a-MoO₃ with 4.1 OH/nm² (Mo native oxide model), reaction O-[C6H11]* + HfCl4 → O-HfCl3* + [C6H11]Cl at a full inhibitor layer of 3-hexyne (bound by hexyne + H* → C6H11*; 2.7 per nm²), 1.46 nm² cell; HSE06-D3(BJ)//r²SCAN+rVV10 (remark: not checked against measurements; one patch of a glass that a learned potential made; other bonds change too); ΔE_rxn (separated reactants → adsorbed products): -0.67 eV; ΔE, separated reactants → separated products: -0.36 eV